Computed values

According to GGA-PBEsol, Fe₅Ga (space group C2/m, #12) (under uniaxial strain of +2.4% in the [010] direction) has a net spin moment of 1.84 Bohr magnetons per atom.

At the DFT-LDA level, BLiPt₂ (space group P3̄m1, #164) shows a formation enthalpy of -0.30 eV per atom.

According to HSE, AsMg₂P₃ (space group C2, #5) has a cell length a of 9.016 angstrom, a cell parameter along the b axis of 7.597 angstrom, a c of 4.434 angstrom, a ρ of 2.709 g/cc, an average nearest-neighbor distance of 2.353 angstrom and a lattice angle β of the conventional cell of 119.1 °.

At the GGA-PBEsol level, Ni₄SnY (space group Cmmm, #65) (remark: without LO-TO splitting) shows a highest-frequency Γ mode without LO–TO splitting of 318 1/cm.

At the HISS+SOC level, Ge3Si5 (space group R3m) shows a calculated band gap of 1.17 eV.

According to DFT-LDA, AlCuPtTi (space group F4̄3m, #216) has a formation enthalpy of -0.72 eV per atom.

According to PET-MAD-S 1.6 (machine-learned potential), CaCl₂Hg (space group R3̄m, #166) has a K0 of 6 GPa.

According to r²SCAN, NbPt₂Se₃Te₃ (space group P3m1, #156) has an electronic density of states near the Fermi level (within about 0.2 eV) of 0.370 states/eV per atom.